Simulation summary

Within r2SCAN, an O atom (bonded to 1 In, 1 Ga and 1 Zn; to 1 In, 1 Ga and 2 Zn without the defect; 3.61 Å from the defect) at an O vacancy holding two H (charge 0; as one H on metal and a hydroxyl; the missing O was bonded to 3 In; nearest metals In at 2.0 Å, In at 2.1 Å, In at 2.3 Å, Zn at 3.0 Å and Zn at 3.2 Å) in amorphous InGaZnO$_4$ (remark: not checked against measurements; a learned potential made the glass; it may ionize in a larger cell; includes a lasting rearrangement of the glass; with the core hole its sign may differ) is found to have an initial-state O 1s binding energy relative to the average for oxygen in the defect-free film of 0.41 eV and an initial-state ΔBE(O 1s) vs. the same atom without the defect of -0.48 eV. As on the O site ($\mathrm{As_{O}}$) in alpha-quartz silicon(IV) oxide (P3$_2$21) was studied in HSE06 (remark: not checked against measurements), where its minimum stable charge state equals -1 e. the reaction Ru(C6H6)(chd)(g) + 24 N2O(g) → Ru(s) + 12 CO2(g) + 7 H2(g) + 24 N2(g) (chd: 1,3-cyclohexadiene) was studied in RPBE//rev-vdW-DF2 (remark: this method missed its lab check, putting depositions too far uphill), where its electronic reaction energy ΔE$_r$ equals -57.24 eV, its reaction free energy at 200 °C with each gas at 1 bar equals -71.66 eV, its reaction free energy at 300 °C with each gas at 1 bar equals -74.20 eV and its reaction free energy at 400 °C with each gas at 1 bar equals -76.79 eV.